DFT results

Q: What does HISS give for a substitutional In impurity adjacent to Cr in an interstitial position in diamond cubic Si (total magnetic moment 4 μB for q = +1 and 5 μB for q = 0) (remark: such values missed their lab check)?
A: The spectral width of the emission at T = 0 K (e⁻ capture, initial q = +1) is 0.10 eV.

Task: estimate the HISS result for a Sn dopant on a Hf site adjacent to H in an interstitial position in monoclinic HfO2 (P21/c) (total magnetic moment 0 μB for q = +1 and 1 μB for q = 0) (remark: one charge is never the lowest (negative U); the host also self-traps holes; such values missed their lab check).
Answer: spectral width of the emission at T = 0 K (h⁺ capture, initial q = 0) 0.65 eV

Q: What does HSE06 give for an Ir dopant on a Ga site in cubic AsGa (total magnetic moment 1 μB for q = +1 and 2 μB for q = 0) (remark: the spin is unsure; such values missed their lab check)?
A: The spectral width of the emission at T = 0 K (e⁻ capture, initial q = +1) is 0.11 eV and the spectral width of the emission at T = 0 K (h⁺ capture, initial q = 0) is 0.11 eV.

Task: estimate the HISS result for W in an interstitial position in alpha-Al2O3 (R-3c) (total magnetic moment 0 μB for q = +4 and 1 μB for q = +3) (remark: the same atoms are lower as another defect; a lower electronic state was found; one charge is never the lowest (negative U); the spin is unsure; it has rearranged away from the named sites; such values missed their lab check).
Answer: spectral width of the emission at T = 0 K (e⁻ capture, initial q = +4) 0.63 eV and spectral width of the emission at T = 0 K (h⁺ capture, initial q = +3) 0.64 eV